According to r2SCAN with semicore states, an O atom (bonded to 1 In and 3 Zn at 1.90 to 2.08 Å) in amorphous ternary oxide containing indium and zinc in a mole ratio of 1 to 5 (sample 6, generated by quenching, no defect introduced) (remark: such values missed their lab check; a learned potential made the glass) has a ¹⁷O C_Q of -2.63 MHz. According to r2SCAN, an O atom (bonded to 3 In and 1 Ga; 2.70 Å from the defect) at interstitial H (charge +1; as a hydroxyl; nearest metals In at 2.5 Å, In at 2.5 Å, In at 2.6 Å, In at 2.9 Å and Ga at 3.0 Å) in amorphous ternary oxide containing indium and gallium in a mole ratio of 2 to 1 (remark: such values missed their lab check; a learned potential made the glass; the sign means little, as η is near 1) has a ¹⁷O C_Q of -2.30 MHz and an asymmetry parameter η of the electric field gradient tensor of 1. According to r2SCAN, an O atom (bonded to 4 In; 2.98 Å from the defect) at an O vacancy holding one H (charge +1; as H on metal; the missing O was bonded to 2 In and 2 Ga; nearest metals Ga at 1.9 Å, In at 2.1 Å, In at 2.3 Å, Ga at 2.5 Å and Ga at 3.7 Å) in amorphous ternary oxide containing indium and gallium in a mole ratio of 1 to 2 (remark: such values missed their lab check; a learned potential made the glass; the structure isn't a minimum in HSE06) has a ¹⁷O C_Q of -2.98 MHz and an asymmetry parameter η of the electric field gradient tensor of 0.49. According to LAK on r2SCAN geometries, an O atom (bonded to 3 Ga; 2.77 Å from the defect) at an O vacancy (charge 0; the missing O was bonded to 3 Ga; nearest metals Ga at 1.4 Å, Ga at 1.7 Å, Ga at 2.1 Å, Ga at 3.1 Å and Ga at 3.6 Å) in amorphous In-Ga oxide (In:Ga = 1:5) (remark: such values missed their lab check; a learned potential made the glass; the sign means little, as η is near 1) has a ¹⁷O C_Q of -2.67 MHz. At the r2SCAN level, an O atom (bonded to 3 In and 1 Zn; 3.78 Å from the defect) at an O vacancy holding one H (charge -1; as H on metal; the missing O was bonded to 3 In and 1 Zn; nearest metals In at 2.2 Å, In at 2.2 Å, Zn at 2.3 Å, In at 2.3 Å and In at 3.1 Å) in amorphous In-Zn oxide (In:Zn = 1:2) (remark: such values missed their lab check; a learned potential made the glass; it may ionize in a larger cell; metals trap two of the electrons, and in HSE06 such forms are almost never as stable as charge +1) shows a ¹⁷O C_Q of 3.40 MHz and an asymmetry parameter η of the electric field gradient tensor of 0.29. According to HSE06 on r2SCAN geometries, an O atom (bonded to 2 Ga; 3.94 Å from the defect) at interstitial H (charge -1; as a hydroxyl; nearest metals Ga at 2.3 Å, Zn at 2.5 Å, Zn at 2.8 Å, Ga at 2.9 Å and In at 2.9 Å) in amorphous multicomponent oxide with In, Ga and Zn cations in a mole ratio of 2:3:1 (remark: such values missed their lab check; a learned potential made the glass; it may ionize in a larger cell; metals trap two of the electrons, and in HSE06 such forms are almost never as stable as charge +1) has a ¹⁷O C_Q of 5.38 MHz. At the r2SCAN level, an O atom (bonded to 1 In and 3 Zn; 2.99 Å from the defect) at interstitial H (charge -1; as a hydroxyl; nearest metals Zn at 2.4 Å, Zn at 2.5 Å, Zn at 2.8 Å, Zn at 2.8 Å and Zn at 2.8 Å) in amorphous ternary oxide containing indium and zinc in a mole ratio of 1 to 1 (remark: such values missed their lab check; a learned potential made the glass; it may ionize in a larger cell; metals trap two of the electrons, and in HSE06 such forms are almost never as stable as charge +1) shows a ¹⁷O C_Q of -2.57 MHz and an asymmetry parameter η of the electric field gradient tensor of 0.86. According to r2SCAN, an O atom (bonded to 1 In and 2 Zn; to 2 In and 2 Zn without the defect; 3.13 Å from the defect) at interstitial H (charge -1; as a hydroxyl; nearest metals Zn at 2.5 Å, In at 2.7 Å, In at 2.9 Å, In at 2.9 Å and In at 3.1 Å) in amorphous ternary oxide containing indium and zinc in a mole ratio of 5 to 1 (remark: such values missed their lab check; a learned potential made the glass; it may ionize in a larger cell; metals trap two of the electrons, and in HSE06 such forms are almost never as stable as charge +1; includes a lasting rearrangement of the glass) has a ¹⁷O C_Q of 3.72 MHz and an asymmetry parameter η of the electric field gradient tensor of 0.24. At the LAK on r2SCAN geometries level, an O atom (bonded to 3 In and 1 Ga; 3.53 Å from the defect) at interstitial H (charge +1; as a hydroxyl; nearest metals Ga at 2.4 Å, In at 2.6 Å, Ga at 2.7 Å, Ga at 3.1 Å and Ga at 3.2 Å) in amorphous multicomponent oxide with In, Ga and Zn cations in a mole ratio of 3:2:1 (remark: such values missed their lab check; a learned potential made the glass; includes a lasting rearrangement of the glass) shows a ¹⁷O C_Q of 1.87 MHz. At the HSE06 on r2SCAN geometries level, an O atom (bonded to 1 Ga and 3 Zn; 3.51 Å from the defect) at interstitial H (charge -1; as H on metal; nearest metals Zn at 1.8 Å, Ga at 1.8 Å, Zn at 2.2 Å, Zn at 2.5 Å and Zn at 2.7 Å) in amorphous multicomponent oxide with In, Ga and Zn cations in a mole ratio of 1:1:4 (remark: such values missed their lab check; a learned potential made the glass; usually not the lowest form at this charge) shows a ¹⁷O C_Q of 2.61 MHz. According to HSE06 on r2SCAN geometries, an O atom (bonded to 4 Zn; 3.25 Å from the defect) at an O vacancy (charge 0; the missing O was bonded to 4 Zn; nearest metals Zn at 1.7 Å, Zn at 1.8 Å, Zn at 2.0 Å, Zn at 3.1 Å and Zn at 3.3 Å) in amorphous ternary oxide containing gallium and zinc in a mole ratio of 1 to 2 (remark: such values missed their lab check; a learned potential made the glass) has a ¹⁷O C_Q of -1.56 MHz. According to r2SCAN with semicore states, an O atom (bonded to 3 Ga at 1.86 to 1.91 Å) in amorphous multicomponent oxide with In, Ga and Zn cations in a mole ratio of 1:4:1 (sample 7, generated by quenching, no defect introduced) (remark: such values missed their lab check; a learned potential made the glass) has a ¹⁷O C_Q of 4.36 MHz. According to r2SCAN, an O atom (bonded to 1 In, 1 Ga and 2 Zn; to 1 In, 1 Ga and 1 Zn without the defect; 3.34 Å from the defect) at interstitial H (charge -1; as a hydroxyl; nearest metals Ga at 2.6 Å, Ga at 2.7 Å, In at 2.7 Å, In at 2.8 Å and In at 3.2 Å) in amorphous multicomponent oxide with In, Ga and Zn cations in a mole ratio of 3:1:1 (remark: such values missed their lab check; a learned potential made the glass; metals trap two of the electrons, and in HSE06 such forms are almost never as stable as charge +1) has a ¹⁷O C_Q of 3.63 MHz and an asymmetry parameter η of the electric field gradient tensor of 0.75. According to HSE06 on r2SCAN geometries, an O atom (bonded to 2 Ga and 1 Zn; 2.87 Å from the defect) at interstitial H (charge -1; as H on metal; nearest metals Zn at 1.6 Å, Ga at 1.9 Å, Ga at 2.9 Å, Ga at 2.9 Å and Ga at 3.0 Å) in amorphous Ga-Zn oxide (Ga:Zn = 2:1) (remark: such values missed their lab check; a learned potential made the glass; usually not the lowest form at this charge) has a ¹⁷O C_Q of 5.02 MHz. According to r2SCAN, an O atom (bonded to 1 In and 2 Ga; 3.61 Å from the defect) at interstitial H (charge +1; as a hydroxyl; nearest metals Ga at 2.4 Å, Ga at 2.5 Å, Ga at 2.5 Å, Ga at 2.6 Å and In at 3.2 Å) in amorphous ternary oxide containing indium and gallium in a mole ratio of 1 to 1 (remark: such values missed their lab check; a learned potential made the glass; the sign means little, as η is near 1) has a ¹⁷O C_Q of 5.19 MHz and an asymmetry parameter η of the electric field gradient tensor of 0.94. At the LAK on r2SCAN geometries level, an O atom (of a hydroxyl; neighbours In at 2.06 Å (which has 6 O), In at 2.12 Å (6 O); H at 0.999 Å; 1.0 Å from the defect) at interstitial H (charge -1; as a hydroxyl; nearest metals Zn at 2.6 Å, In at 2.6 Å, In at 2.9 Å, In at 2.9 Å and In at 3.0 Å) in amorphous multicomponent oxide with In, Ga and Zn cations in a mole ratio of 2:1:2 (remark: such values missed their lab check; a learned potential made the glass; it may ionize in a larger cell; metals trap two of the electrons, and in HSE06 such forms are almost never as stable as charge +1; the sign means little, as η is near 1) shows a ¹⁷O C_Q of 5.09 MHz and an asymmetry parameter η of the electric field gradient tensor of 0.98. According to r2SCAN, an O atom (bonded to 2 Ga and 1 Zn; 2.42 Å from the defect) at an O vacancy with one H 2.4 Å away (charge -1; as H on metal; the missing O was bonded to 2 Ga and 1 Zn; the metals nearest to the vacant site are Ga at 1.5 Å, Zn at 1.7 Å, Ga at 2.1 Å, Ga at 2.6 Å and Ga at 2.9 Å) in amorphous ternary oxide containing gallium and zinc in a mole ratio of 5 to 1 (remark: such values missed their lab check; a learned potential made the glass; metals trap two of the electrons) has a ¹⁷O C_Q of 5.36 MHz and an asymmetry parameter η of the electric field gradient tensor of 0.35. According to LAK on r2SCAN geometries, an O atom (neighbours Zn at 1.90 Å (which has 4 O), Zn at 1.93 Å (3 O), Zn at 1.98 Å (2 O); 2.61 Å from the defect) at an O vacancy with one H 2.9 Å away (charge -1; as H on metal; the missing O was bonded to 1 Ga and 3 Zn; the metals nearest to the vacant site are Zn at 1.7 Å, Ga at 1.7 Å, Zn at 1.7 Å, Zn at 2.6 Å and Zn at 2.9 Å) in amorphous In-Ga-Zn oxide (In:Ga:Zn = 1:3:6) (remark: such values missed their lab check; a learned potential made the glass; metals trap two of the electrons, and in HSE06 such forms are almost never as stable as charge +1) has a ¹⁷O C_Q of 2.33 MHz and an asymmetry parameter η of the electric field gradient tensor of 0.72. At the LAK on r2SCAN geometries level, an O atom (bonded to 1 In, 1 Ga and 1 Zn; 2.98 Å from the defect) at interstitial H (charge +1; as a hydroxyl; nearest metals Zn at 2.6 Å, In at 2.6 Å, In at 2.7 Å, Zn at 2.9 Å and Ga at 3.2 Å) in melt-quenched amorphous InGaZnO4 (quench rate 270 K/ps) (remark: such values missed their lab check; a learned potential made the glass; includes a lasting rearrangement of the glass) shows a ¹⁷O C_Q of 3.13 MHz. According to HSE06 on r2SCAN geometries, an O atom (bonded to 1 Ga and 2 Zn; 3.43 Å from the defect) at interstitial H (charge +1; as a hydroxyl; nearest metals Zn at 2.3 Å, Ga at 2.6 Å, Ga at 2.6 Å, Zn at 2.6 Å and Zn at 2.7 Å) in amorphous ternary oxide containing gallium and zinc in a mole ratio of 1 to 1 (remark: such values missed their lab check; a learned potential made the glass) has a ¹⁷O C_Q of 6.03 MHz. At the HSE06 on r2SCAN geometries level, an O atom (bonded to 3 Ga; 3.50 Å from the defect) at an O vacancy (charge +2; the missing O was bonded to 3 Ga; nearest metals Ga at 1.8 Å, Ga at 2.1 Å, Ga at 2.4 Å, Ga at 2.8 Å and Ga at 3.3 Å) in amorphous Ga2O3 (remark: such values missed their lab check; a learned potential made the glass; the structure isn't a minimum in HSE06; includes a lasting rearrangement of the glass) shows a ¹⁷O C_Q of 5.85 MHz. At the LAK on r2SCAN geometries level, an O atom (bonded to 3 In; 1.58 Å from the defect) at interstitial H (charge -1; as a hydroxyl; nearest metals In at 2.5 Å, Zn at 2.5 Å, In at 2.6 Å, In at 2.7 Å and In at 3.0 Å) in amorphous ternary oxide containing indium and zinc in a mole ratio of 2 to 1 (remark: such values missed their lab check; a learned potential made the glass; it may ionize in a larger cell; metals trap two of the electrons, and in HSE06 such forms are almost never as stable as charge +1) shows a ¹⁷O C_Q of 4.24 MHz. According to HSE06 on r2SCAN geometries, an O atom (bonded to 2 Ga and 1 Zn; 2.03 Å from the defect) at an O vacancy with one H 3.1 Å away (charge -1; as H on metal; the missing O was bonded to 2 Ga and 1 Zn; the metals nearest to the vacant site are In at 1.8 Å, Zn at 2.1 Å, Ga at 2.7 Å, In at 3.0 Å and Ga at 3.1 Å) in amorphous multicomponent oxide with In, Ga and Zn cations in a mole ratio of 1:1:2 (remark: such values missed their lab check; a learned potential made the glass; it may ionize in a larger cell; metals trap two of the electrons, and in HSE06 such forms are almost never as stable as charge +1) has a ¹⁷O C_Q of 4.17 MHz. According to LAK on r2SCAN geometries, an O atom (bonded to 4 In at 2.09 to 2.37 Å) in amorphous In2O3 (sample 7, generated by quenching, no defect introduced) (remark: such values missed their lab check; a learned potential made the glass) has a ¹⁷O C_Q of -1.15 MHz. At the LAK on r2SCAN geometries level, an O atom (bonded to 2 In and 2 Zn; 3.37 Å from the defect) at an O vacancy (charge +2; the missing O was bonded to 2 In and 1 Zn; nearest metals Zn at 2.1 Å, In at 2.4 Å, In at 2.8 Å, Zn at 3.1 Å and Zn at 3.1 Å) in amorphous multicomponent oxide with In, Ga and Zn cations in a mole ratio of 2:1:3 (remark: such values missed their lab check; a learned potential made the glass; includes a lasting rearrangement of the glass) shows a ¹⁷O C_Q of -2.63 MHz. At the r2SCAN level, an O atom (bonded to 3 In and 1 Zn; 3.26 Å from the defect) at interstitial H (charge -1; as a hydroxyl; nearest metals Zn at 2.4 Å, Zn at 2.4 Å, Zn at 2.4 Å, Ga at 2.6 Å and In at 2.7 Å) in amorphous In-Ga-Zn oxide (In:Ga:Zn = 5:1:6) (remark: such values missed their lab check; a learned potential made the glass; it may ionize in a larger cell; metals trap two of the electrons, and in HSE06 such forms are almost never as stable as charge +1; includes a lasting rearrangement of the glass) shows a ¹⁷O C_Q of 3.10 MHz and an asymmetry parameter η of the electric field gradient tensor of 0.26. According to LAK on r2SCAN geometries, an O atom (bonded to 2 In, 1 Ga and 1 Zn at 1.97 to 2.33 Å) in amorphous multicomponent oxide with In, Ga and Zn cations in a mole ratio of 5:1:3 (sample 5, generated by quenching, no defect introduced) (remark: such values missed their lab check; a learned potential made the glass) has a ¹⁷O C_Q of 2.17 MHz. According to HSE06 on r2SCAN geometries, an O atom (bonded to 3 In and 1 Zn; 3.80 Å from the defect) at an O vacancy (charge +2; the missing O was bonded to 1 In and 4 Zn; nearest metals Zn at 2.0 Å, Zn at 2.1 Å, Zn at 2.3 Å, In at 2.4 Å and Zn at 3.0 Å) in amorphous ternary oxide containing indium and zinc in a mole ratio of 1 to 3 (remark: such values missed their lab check; a learned potential made the glass; includes a lasting rearrangement of the glass) has a ¹⁷O C_Q of -1.41 MHz. According to LAK on r2SCAN geometries, an O atom (bonded to 1 In and 2 Ga; 2.66 Å from the defect) at an O vacancy holding two H (charge 0; as two H on metals; the missing O was bonded to 3 In; nearest metals In at 1.9 Å, In at 2.1 Å, In at 2.3 Å, In at 3.1 Å and Ga at 3.4 Å) in amorphous multicomponent oxide with In, Ga and Zn cations in a mole ratio of 2:1:1 (remark: such values missed their lab check; a learned potential made the glass) has a ¹⁷O C_Q of 3.68 MHz. According to HSE06 on r2SCAN geometries, an O atom (bonded to 2 Ga and 1 Zn; 3.31 Å from the defect) at an O vacancy (charge 0; the missing O was bonded to 1 Ga and 3 Zn; nearest metals Ga at 1.6 Å, Zn at 1.7 Å, Zn at 2.6 Å, Zn at 2.8 Å and Ga at 3.2 Å) in amorphous Ga-Zn oxide (Ga:Zn = 1:5) (remark: such values missed their lab check; a learned potential made the glass; the sign means little, as η is near 1) has a ¹⁷O C_Q of -5.13 MHz.